An interstitial Mn atom in corundum (Al₂O₃) (defect charge +3, spin magnetic moment 2 μB) was studied in DFT-PBEsol, where its separation between the manganese atom and each of its 6 nearest oxygen atoms equals 1.91 Å, its Mn–O bond-stretching force constant (6 nearest O neighbours) equals 10.4 eV/Å², its separation between the manganese atom and each of its 2 nearest aluminum atoms equals 2.26 Å and its Mn–Al bond-stretching force constant (2 nearest Al neighbours) equals 10.4 eV/Å². Within DFT-HSE06, Mn on In's site in bixbyite In2O3 (Ia-3) (C2-symmetric In site, charge +1, 3 unpaired electrons) is found to have a separation between the manganese atom and each of its 2 nearest oxygen atoms of 1.94 Å, a Mn–O bond-stretching force constant (2 nearest O neighbours) of 4.1 eV/Å², a d(Mn–O) for the 3rd–4th nearest O atoms of 1.99 Å, a k_stretch(Mn–O) for the 3rd–4th nearest O of 1.9 eV/Å², an interatomic distance r between Mn and its 5th–6th closest O atoms of 2.00 Å and a Mn–O stretching force constant for the 5th to 6th nearest O atoms of 2.6 eV/Å².